Computed values

Crystal; Space group; Case; Method; Outer atoms move out from slab middle (Ca) [Å]
(011) orthorhombic Ca-Pd-Ag compound Ca2Pd2Ag surface; #71; terminated by Ca over Pd; r2SCAN meta-GGA; 0.01